Crystal	Space group	Functional	Result
ordered AlSb$_{0.25}$As$_{0.75}$	P-43m	ensemble Monte Carlo (on r²SCAN's valleys corrected by HSE06)	drift velocity of electrons at 100 kV/cm 1.32 10⁷ cm/s
(2-1-11) Ti$_{6}$N surface	P-31m	r2SCAN	work function 3.92 eV
Pd3S2	R32	Meep, on r²SCAN	wire-grid extinction ratio at 248 nm 17.1 dB; wire-grid transmittance at 248 nm 49 %
Sc$_{2}$RuIr	Fm-3m	r2SCAN	bulk modulus 168 GPa
TaPd3	Pm-3m	r²SCAN, from the Fermi surface	mean plasma frequency 4.14 eV
Ca2Si5N8	Cc	HSE06	formation energy -1.29 eV per atom
tin(II) chloride fluoride	Pnma	rev-vdW-DF2	density 4.28 g/cm³; energy above competing phases -9 meV/atom
Mg$_{3}$WO$_{6}$	R-3	r²SCAN+U	density 5.37 g/cm³; energy above competing phases 34 meV/atom